[ωB97M-V/SMD//B3LYP-D4] Si-O bond-breaking reaction in wet etching of As-doped oxide (modeled as a SiF3-OAs(OH)2 cluster) by aqueous OH⁻, extra explicit waters: 3, etchant: 1 M, mechanism: associative (remark: this method missed its lab check): electronic energy change from the isolated reactants to intermediate 3 (adduct) = -126.1 kJ mol⁻¹, electronic energy of the fourth transition state (hydrogen transfer) relative to the isolated reactants = -99.6 kJ mol⁻¹, electronic energy of INT4 (adduct) relative to the separated reactants = -102.7 kJ mol⁻¹, electronic energy of the fifth transition state relative to the separated reactants (Si-O breaks and H transfer) = -102.7 kJ/mol, E_el(product complex) − E_el(separated reactants) = -155.9 kJ mol⁻¹